Computed values

amorphous HfO2 with 6.7 OH/nm², reaction O-H* + Hf(OtBu)4 → O-Hf(OtBu)3* + tBuOH (Hf(OtBu)4 = tetrakis(tert-butoxo)hafnium) at a full inhibitor layer of (dimethylamino)trimethylsilane (bound by SiMe3(NMe2) + H* → SiC3H9* + C2H7N; 2.5 per nm²), 1.19 nm² surface unit cell
functional: rev-vdW-DF2//r2SCAN+rVV10
remark: not checked against measurements; a surface atom is drawn up, over an unknown barrier; an unconfirmed saddle; crowded by its periodic images; one patch of a glass that a learned potential made; the top may be a constrained point on the way into the layer
transition-state energy relative to the adsorbed state: 1.58 eV

bare W(110), reaction Hf(NMe2)4 → Hf(NMe2)3* + NMe2* (Hf(NMe2)4 = tetrakis(dimethylamido)hafnium) at a full inhibitor layer of CF3C2H4SH (bound by CF3C2H4SH → C3H4SF3* + ½ H2; 6.1 per nm²), less one molecule per cell,, 1.48 nm² cell, gas at 10 Pa
functional: transition-state theory on rev-vdW-DF2//r2SCAN+rVV10
remark: not checked against measurements; a surface atom is drawn up, over an unknown barrier; from a constrained structure, not a true saddle; the final products' energy is unknown; the reference layer relaxed to a lower form; with estimated vibrations
log10 of the net rate per site in s⁻¹ at 150 °C, ignoring competing reactions: -65.1
log10 of the net rate per site in s⁻¹ at 250 °C, ignoring competing reactions: -54.0
log10 of the net rate per site in s⁻¹ at 350 °C, ignoring competing reactions: -46.4

α-cristobalite SiO2(101) slab terminated by single silanols at a coverage of 4.9 nm⁻², tricarbonyl(trimethylenemethane)ruthenium adsorbed, A = 1.63 nm², P = 10 Pa
functional: transition-state theory on optB88-vdW//r2SCAN+rVV10
remark: not checked against measurements
log10(θ) at adsorption-desorption equilibrium for the intact molecule, 250 °C, reactions ignored: -6.9

bare Ru(0001), reaction HfCp2Me2 → C12H15Hf* + H* (by C-H scission; HfCp2Me2 = bis(cyclopentadienyl)dimethylhafnium) at a full inhibitor layer of acetylacetone (enol) (bound by Hacac → C5H7O2* + ½ H2; 2.5 per nm²), less one molecule per cell,, 1.57 nm² cell
functional: r2SCAN+rVV10
remark: not checked against measurements
apparent barrier (transition state vs. separated reactants): -0.42 eV
transition-state energy relative to the adsorbed state: 0.73 eV
shift of the transition-state energy by the inhibitor, inhibited less uninhibited surface, each at its best site: 0.97 eV
reaction energy from the separated reactants to the adsorbed products: -1.23 eV

TiN(111):F (one F in each N site of the next layer to grow), reaction F* + HfCp(NMe2)3 → NMe2* + Hf(C5H5)F(NMe2)2 (HfCp(NMe2)3 = (cyclopentadienyl)tris(dimethylamido)hafnium), A = 0.93 nm², P = 10 Pa
functional: transition-state theory on r2SCAN+rVV10
remark: this method missed its lab check on sticking probabilities; a lower path may exist; a structure isn't fully relaxed; crowded by its periodic images
Arrhenius activation energy for reaction from the adsorbed state (250 °C): 2.33 eV
log10(ν / s⁻¹) of the reaction out of the adsorbed state at 250 °C: 9.2
log10 of the first-order rate constant for reaction of the adsorbed species, in s⁻¹, at 250 °C: -13.2
base-10 logarithm of the reverse rate coefficient in s⁻¹ at 250 °C: -7.6
log10 of the reaction probability per impingement at T = 250 °C: -26.0

clean Cu(111) surface, reaction [C4H9S]* + AlEt3 → Et* + [C4H9S]AlEt2 (AlEt3 = triethylaluminium) at a full inhibitor layer of butanethiol (bound by BuSH → C4H9S* + ½ H2; 6.1 per nm²), A = 1.48 nm², P = 10 Pa
functional: transition-state theory on r2SCAN+rVV10
remark: not checked against measurements; a higher saddle may lie on the way; a surface atom is drawn up, over an unknown barrier; an inhibitor lifts off the surface, over an unknown barrier; an unconfirmed saddle; with estimated vibrations
log10 of the net rate per site in s⁻¹ at 150 °C, ignoring competing reactions: -21.3
log10 of the net rate per site in s⁻¹ at 250 °C, ignoring competing reactions: -16.9
log10 of the net rate per site in s⁻¹ at 350 °C, ignoring competing reactions: -14.3

bare Mo(110), reaction HfCp2Me2 → HfC6H8* + C5H5* + CH3* (in which further bonds part too; HfCp2Me2 = bis(cyclopentadienyl)dimethylhafnium), 1.12 nm² cell
functional: optB88-vdW//r2SCAN+rVV10
remark: r2SCAN+rVV10 missed its lab check on barriers; a higher saddle may lie on the way; other bonds change too; the adsorbed molecule has a nearly broken bond; the saddle covers only part of the step
transition-state energy relative to the adsorbed state: 0.17 eV

amorphous MoO3, OH coverage 4.1 nm⁻² (native MoOx model), tetrakis(dimethylamido)hafnium adsorbed on a full inhibitor layer of butylphosphonic acid (bound by BuPO3H2 + OH* → PC4H10O3* + H2O; 3.4 per nm²), 1.46 nm² surface unit cell
functional: transition-state theory on r2SCAN+rVV10
remark: not checked against measurements; its electronic state is in doubt; one patch of a glass that a learned potential made; with estimated vibrations
Arrhenius activation energy of molecular desorption at 250 °C: 1.23 eV
base-10 logarithm of the Arrhenius A factor for non-dissociative desorption in s⁻¹ at 250 °C: 20.4
log10 k_des (k_des in s⁻¹) for desorption of the intact molecule at 150 °C: 5.8
log10 k_des (k_des in s⁻¹) for desorption of the intact molecule at 250 °C: 8.6
log10 k_des (k_des in s⁻¹) for desorption of the intact molecule at 350 °C: 10.5

NiSi(010) (bare, space group Pnma, shortest axis b), reaction Hf(NEtMe)4 → HfC9H24N3* + C3H8N* (Hf(NEtMe)4 = tetrakis(ethylmethylamido)hafnium), 2.26 nm² surface unit cell
functional: r2SCAN+rVV10
remark: the slab has a lower form
N-Si distance at the transition state (a bond that the reaction forms, shortest of 3): 1.83 Å
N-Si distance at the transition state (a bond that the reaction forms, longest of 3): 2.84 Å
Hf–N separation at the saddle point for the bond that breaks: 2.66 Å
lower bound on the imaginary frequency of the transition state: 47 1/cm
ZPE contribution to the energy of the transition state measured from the separated reactants: 0.20 eV

clean c-TaN(100), distorted, reaction [C2H5O]* + Hf(NMe2)4 → NMe2* + [C2H5O]Hf(NMe2)3 (Hf(NMe2)4 = tetrakis(dimethylamido)hafnium) at a full inhibitor layer of ethanol (bound by EtOH → C2H5O* + ½ H2; 7.8 per nm²), 1.54 nm² surface unit cell
functional: rev-vdW-DF2//r2SCAN+rVV10
remark: not checked against measurements; a structure isn't fully relaxed; a surface atom is drawn up, over an unknown barrier; from a constrained structure, not a true saddle; its electronic state is in doubt; the ideal slab's distortion is peculiar to this cell
apparent barrier (transition state vs. separated reactants): 3.96 eV
transition-state energy relative to the adsorbed state: 4.46 eV

model Ru native oxide: disordered RuO2 overlayer on Ru(0001), 3.8 OH per nm², dicarbonyl(cyclopentadienyl)(ethyl)ruthenium adsorbed, 1.57 nm² surface unit cell
functional: transition-state theory on rev-vdW-DF2//r2SCAN+rVV10
remark: not checked against measurements; its electronic state is in doubt; one patch of a glass that a learned potential made
Arrhenius activation energy of molecular desorption at 250 °C: 0.71 eV
log10 k_des (k_des in s⁻¹) for desorption of the intact molecule at 150 °C: 9.6
log10 k_des (k_des in s⁻¹) for desorption of the intact molecule at 250 °C: 11.3
log10 k_des (k_des in s⁻¹) for desorption of the intact molecule at 350 °C: 12.4
log10 k_des (k_des in s⁻¹) for desorption of the intact molecule at 450 °C: 13.1

bare Mo(110) versus α-cristobalite SiO2(101) with 4.9 Cl per nm², initial uptake of MoCl5 with no inhibitor, precursor gas at 10 Pa
functional: transition-state theory on optB88-vdW//r2SCAN+rVV10 (no better than guessing on published processes)
remark: r2SCAN+rVV10 missed its lab check on sticking probabilities; first steps on ideal surfaces, not a film's selectivity; the limits are for a further step that takes 1 s or no time; this approach missed its lab check on selectivity; uptake on Mo(110) may be too high
lower limit of log10 of the uptake rate on Mo(110) over that on chlorinated cristobalite (400 °C): 12.1
lower limit of log10 of the uptake rate on Mo(110) over that on chlorinated cristobalite (550 °C): 10.8
upper limit of log10 of the uptake rate on Mo(110) over that on chlorinated cristobalite (400 °C): 13.6
upper limit of log10 of the uptake rate on Mo(110) over that on chlorinated cristobalite (550 °C): 14.0